First-principles data

formula, symmetry, case, method, calculated band gap [eV]
barium lead tin oxide (BaPbSn₂O₆), P4/mmm, +2.4% [110]/[001] shear strain, r2SCAN+D3(BJ), 1.99